DFT results

* KAgH2 (space group I-42d): r²SCAN mean Bader basin volume (K) 21.0 Å³, mean Bader basin volume (Ag) 25.2 Å³, mean Bader basin volume (H) 8.8 Å³
* CdI2-type ZrSe2: r2SCAN+rVV10 mean Bader basin volume (Zr) 13.3 Å³, mean Bader basin volume (Se) 31.8 Å³